Calculated properties

compound & system & method & shortest N(adsorbate)-In(surface) bond length [Å] \\
\hline
pyridine adsorbed on hydroxylated bixbyite In2O3(111), with 3.4 bridging OH per nm² & coverage 0.56 per nm², intact & r2SCAN+rVV10 & 2.45 \\